r²SCAN on r²SCAN+rVV10 geometries run on amorphous phase of TiSi2O6, one N2 molecule, at one cell's bottleneck, in a ring of 3 Ti, 4 Si and 7 O atoms, centred 2.21 Å from the nearest atom of the undisturbed glass, closest contact N to O 2.49 Å (remark: not checked against measurements; a learned potential made the glass) finished: permeation energy barrier ΔE_perm (top of the easiest pathway through the glass, with the free gas as zero) = 1.47 eV, diffusion barrier (highest point on the lowest-barrier path through the glass, relative to the lowest-energy site) = 1.40 eV
hybrid DFT (HSE06) run on rhombohedral perovskite AlLaO3, Sr_La center, total magnetic moment 2 μB for q = +1 and 1 μB for q = 0 finished: mass-weighted structural difference ΔQ = (Σ mi ΔR_i²)^½ between charge states +1 and 0 = 2.59 amu^½ Å, max. atomic displacement, +1/0 = 0.11 angstrom
transition-state theory with Eckart tunneling on r²SCAN-D4//ωB97X-D3(BJ) run on MoI4 + SiCl4 → MoClI3 + SiCl3I (gas-phase ligand exchange) (remark: not checked against measurements) finished: log10(k∞/cm³ molecule⁻¹ s⁻¹) at 100 °C = -31.1, log10(k∞/cm³ molecule⁻¹ s⁻¹) at 200 °C = -27.6, log10(k∞/cm³ molecule⁻¹ s⁻¹) at 300 °C = -25.4, log10(k∞/cm³ molecule⁻¹ s⁻¹) at 400 °C = -23.7
DFT (r2SCAN) run on PdSi (space group Pnma), freestanding [010]-oriented nanowire, 0.47 nm in diameter,, 4 atoms/cell, cell formula Pd2Si2 finished: fractional coordination loss 1 − ⟨Z⟩/Z_bulk of the ideal cut (neighbors within 2.93 Å) = 56 %, share of atoms with fewer nearest neighbours than in the bulk (ideal cut) = 100 %
rev-vdW-DF2 run on β-Si3N4(0001) with surface densities of 6.0 nm⁻² for NH2 and 6.0 nm⁻² for NH, band of the Si-N stretch of NH2 bonded to Si (mixed with the motion of the slab's own bonds; 4 modes per cell) at the reacting site before the step N-H* + Hf(MeCp)2Me(OMe) → N-Hf(MeCp)2(OMe)* + CH4, in-plane cell area of 1.5 nm² finished: mean bond length ⟨r⟩ of the stretching bonds = 1.741 angstrom
DFT (r2SCAN) run on a-Ga-Zn-O (cation ratio Ga:Zn = 1:2), O atom (bonded to 1 Ga and 3 Zn; 3.63 Å from the defect) at interstitial H (charge -1; as a hydroxyl; nearest metals Zn at 2.5 Å, Zn at 2.6 Å, Ga at 2.7 Å, Zn at 2.7 Å and Ga at 2.7 Å) (remark: not checked against measurements; a learned potential made the glass; metals trap two of the electrons, and in HSE06 such forms are almost never as stable as charge +1; includes a lasting rearrangement of the glass; without the cell's charged background, about 0.2 eV higher per unit of positive charge; with the core hole its sign may differ) finished: initial-state O 1s core-level binding energy shift relative to the O average in the defect-free film = 0.49 eV, O 1s BE shift (initial state only, same atom, defective minus pristine) = 0.06 eV
hybrid DFT (HSE06) run on theta-Al2O3, v_Al center, Al site surrounded by 4 O atoms averaging 1.77 Å away, m_tot(q = +2) = 3 μB, m_tot(q = +1) = 2 μB (remark: the same atoms are lower as another defect; the spin is unsure; such energies were too low in their lab check) finished: vertical emission energy for radiative electron capture at charge state +2 = 4.87 eV, vertical photoionization energy for hole emission from charge state +2 = 1.71 eV
r²SCAN on HSE06 geometries run on hexagonal La2O3, F_O–v_La pair, charge -3, spin 1/2, on the O site with 4 La at a mean 2.39 Å, about Cs symmetry, nucleus: La with 7 O at 2.32 to 2.72 Å, 6.75 Å from the atom with the most spin finished: site spin magnetisation (Voronoi-cell integration) = 0.006 electrons